We ran DFT-PBEsol on YbPdAs (P6̄2m) (4 GPa) (remark: doubtful: the pseudopotential, basis or grid may have caused an error) and found that its N(E) within ~0.2 eV of EF is 0.474 states/eV per atom. We ran rVV10 on elemental iron (Fe) (Fm3̄m) (applied [001]–[110] shear of +2.4%) and found that its N(E) within ~0.2 eV of EF is 1.486 states/eV per atom, its average band velocity magnitude at EF is 3.784 10⁵ m/s, its spin polarization P close to the Fermi level is 3.50 %, its maximum atom-resolved spin moment is 0.888 Bohr magnetons, its energy relative to the unstrained structure is 10.27 meV/atom and its shear stress τ is 4.839 GPa. Experiment gives unstrained Fe (γ (fcc), Fm-3m) an ordered moment of 0.7 μB (for Fe, approximate, metastable γ-Fe at low temperature). When Sr₂CoO₂Cl₂ (I4/mmm) is calculated with optB88-vdW, the N(E) within ~0.2 eV of EF is 0.476 states/eV per atom, the spin polarization P close to the Fermi level is -81.23 % and the maximum atom-resolved spin moment is 2.001 Bohr magnetons. We ran DFT (r2SCAN) on WTaCo₃Ir (R3m) and found that its N(E) within ~0.2 eV of EF is 1.131 states/eV per atom.